Computed values

zinc-blende CdTe [F$\bar{4}$3m, No. 216], defect pair of the Te vacancy and interstitial H, charge +1, atom: Te with 4 Cd at 2.76 to 2.87 Å, 4.7 Å from the defect; r2SCAN ΔSCF (remark: such values missed their lab check, which had only other elements); ΔE$_{B}$(Te 3d) relative to the perfect crystal 0.37 eV; initial-state contribution to the Te 3d core-level shift relative to the perfect crystal 0.36 eV; final-state contribution to the Te 3d core-level shift relative to the perfect crystal 0.01 eV